Simulation summary

compound; system; method; remark; result
an isolated pair of neutral Ti and Kr atoms; lowest electronic state found, spin-unrestricted; scalar-relativistic Hartree-Fock; unlike r2SCAN's; "N_α − N_β at R = 2.2 Å 2; N_α − N_β at R = 2.4 Å 2; N_α − N_β at R = 2.6 Å 2; N_α − N_β at R = 2.8 Å 2; N_α − N_β at R = 3 Å 2"
two-atom system of uncharged Al and Ta in free space; lowest-energy spin-unrestricted solution found; scalar-relativistic MP2; "less sure, as one determinant describes the pair poorly; unlike r2SCAN's"; N_α − N_β at R = 2 Å 6
two-atom system of uncharged He and W in free space; lowest-energy spin-unrestricted solution found; scalar-relativistic PBE0; unlike r2SCAN's; "N_α − N_β at R = 0.6 Å 0.00; N_α − N_β at R = 0.7 Å 0.00; N_α − N_β at R = 0.8 Å 0.00; N_α − N_β at R = 0.9 Å 0.00"
two-atom system of uncharged H and O in free space; lowest-energy spin-unrestricted solution found; scalar-relativistic r2SCAN; -; "N_α − N_β at R = 0.6 Å 1; N_α − N_β at R = 0.7 Å 1; N_α − N_β at R = 0.8 Å 1"
an isolated pair of neutral Rh and Cs atoms; lowest electronic state found, spin-unrestricted; scalar-relativistic ωB97M-V; unlike r2SCAN's; N_α − N_β at R = 0.7 Å 2
two-atom system of uncharged Ca and Xe in free space; lowest-energy spin-unrestricted solution found; scalar-relativistic ωB97M-V; unlike r2SCAN's; "N_α − N_β at R = 1.2 Å 2; N_α − N_β at R = 1.3 Å 2"
an isolated pair of neutral Zn and In atoms; lowest electronic state found, spin-unrestricted; scalar-relativistic Hartree-Fock; unlike r2SCAN's; "N_α − N_β at R = 1.6 Å 3; N_α − N_β at R = 1.8 Å 3"
two-atom system of uncharged Sr and La in free space; lowest-energy spin-unrestricted solution found; scalar-relativistic MP2; unlike r2SCAN's; "N_α − N_β at R = 0.6 Å 1; N_α − N_β at R = 1.5 Å 3; N_α − N_β at R = 2.2 Å 1"
two-atom system of uncharged Ta and Tl in free space; lowest-energy spin-unrestricted solution found; scalar-relativistic r2SCAN; -; "N_α − N_β at R = 0.45 Å 0.00; N_α − N_β at R = 0.5 Å 2; N_α − N_β at R = 0.6 Å 2; N_α − N_β at R = 0.7 Å 2; N_α − N_β at R = 0.8 Å 2; N_α − N_β at R = 1.1 Å 4"
two-atom system of uncharged Tc and Bi in free space; lowest-energy spin-unrestricted solution found; scalar-relativistic Hartree-Fock; unlike r2SCAN's; N_α − N_β at R = 2 Å 4
free pair of neutral vanadium atoms; lowest-energy spin-unrestricted solution found; scalar-relativistic r2SCAN; -; "N_α − N_β at R = 0.6 Å 0.00; N_α − N_β at R = 0.7 Å 2; N_α − N_β at R = 0.8 Å 0.00; N_α − N_β at R = 0.9 Å 0.00; N_α − N_β at R = 1 Å 0.00; N_α − N_β at R = 1.1 Å 0.00"
an isolated pair of neutral N and Hg atoms; lowest electronic state found, spin-unrestricted; scalar-relativistic Hartree-Fock; unlike r2SCAN's; "N_α − N_β at R = 1.5 Å 3; N_α − N_β at R = 1.6 Å 3"
two-atom system of uncharged Pd and Bi in free space; lowest-energy spin-unrestricted solution found; scalar-relativistic Hartree-Fock; unlike r2SCAN's; "N_α − N_β at R = 0.6 Å 3; N_α − N_β at R = 1.8 Å 3; N_α − N_β at R = 2 Å 3; N_α − N_β at R = 2.2 Å 3"
free pair of neutral chlorine atoms; lowest-energy spin-unrestricted solution found; scalar-relativistic CCSD(T); "less sure, as one determinant describes the pair poorly; unlike r2SCAN's"; "N_α − N_β at R = 0.15 Å 0.00; N_α − N_β at R = 0.2 Å 0.00; N_α − N_β at R = 0.25 Å 0.00; N_α − N_β at R = 0.3 Å 0.00"
two-atom system of uncharged Mg and Sb in free space; lowest-energy spin-unrestricted solution found; scalar-relativistic Hartree-Fock; unlike r2SCAN's; "N_α − N_β at R = 0.25 Å 3; N_α − N_β at R = 0.3 Å 1; N_α − N_β at R = 2.2 Å 3; N_α − N_β at R = 2.4 Å 3"
an isolated pair of neutral Zr atoms; lowest electronic state found, spin-unrestricted; scalar-relativistic ωB97M-V; unlike r2SCAN's; N_α − N_β at R = 1.8 Å 2
an isolated pair of neutral Ne and Re atoms; lowest electronic state found, spin-unrestricted; scalar-relativistic ωB97M-V; unlike r2SCAN's; "N_α − N_β at R = 0.6 Å 1; N_α − N_β at R = 1.2 Å 1; N_α − N_β at R = 1.6 Å 5"
two-atom system of uncharged In and Xe in free space; lowest-energy spin-unrestricted solution found; scalar-relativistic r2SCAN; -; "N_α − N_β at R = 1.5 Å 1; N_α − N_β at R = 1.6 Å 1; N_α − N_β at R = 1.8 Å 1; N_α − N_β at R = 2 Å 1; N_α − N_β at R = 2.2 Å 1; N_α − N_β at R = 2.4 Å 1"
two-atom system of uncharged Rb and Tc in free space; lowest-energy spin-unrestricted solution found; scalar-relativistic r2SCAN; -; "N_α − N_β at R = 0.4 Å 2; N_α − N_β at R = 0.45 Å 0.00; N_α − N_β at R = 0.5 Å 0.00; N_α − N_β at R = 0.6 Å 0.00; N_α − N_β at R = 0.7 Å 0.00; N_α − N_β at R = 0.8 Å 0.00"
two-atom system of uncharged S and I in free space; lowest-energy spin-unrestricted solution found; scalar-relativistic CCSD(T); unlike r2SCAN's; N_α − N_β at R = 0.9 Å 1
two-atom system of uncharged Xe and Hf in free space; lowest-energy spin-unrestricted solution found; scalar-relativistic LDA; unlike r2SCAN's; "N_α − N_β at R = 0.45 Å 2; N_α − N_β at R = 1.3 Å 0.00; N_α − N_β at R = 1.4 Å 2; N_α − N_β at R = 1.5 Å 2; N_α − N_β at R = 1.6 Å 2"
two-atom system of uncharged Mg and Sr in free space; lowest-energy spin-unrestricted solution found; scalar-relativistic r2SCAN; -; "N_α − N_β at R = 2.6 Å 2; N_α − N_β at R = 2.8 Å 2; N_α − N_β at R = 3 Å 0.00; N_α − N_β at R = 3.25 Å 0.00; N_α − N_β at R = 3.5 Å 0.00; N_α − N_β at R = 3.75 Å 0.00"
two-atom system of uncharged F and Mg in free space; lowest-energy spin-unrestricted solution found; scalar-relativistic MP2; unlike r2SCAN's; N_α − N_β at R = 0.1 Å 1
two-atom system of uncharged Ga and Cs in free space; lowest-energy spin-unrestricted solution found; scalar-relativistic r2SCAN; -; "N_α − N_β at R = 2.6 Å 2; N_α − N_β at R = 2.8 Å 2"